Simulation summary

formula; symmetry; case; functional; remark; result
ordered GaAs₀.₇₅Sb₀.₂₅; #8; selenium replacing antimony (Se_Sb) (site 2 of 2), 1/6 substitution; DFT-LDA; doubtful: it includes the strain energy of another functional's geometry; ΔE_sub -0.35 eV
BiTeSe₄; #10; -; PET-MAD-S 1.6 (machine-learned potential); doubtful: it includes the strain energy of another functional's geometry; formation energy from the elements -0.11 eV per atom
Zr₃GeO; #63; (110) surface plane, 13.4 Å thick film; HSE; -; density of states N(E) averaged over approximately E_F ± 0.2 eV 0.465 states/eV per atom
Na₂CdSiSe₄; #121; -; HSEsol; -; electron band mass 0.20 m_0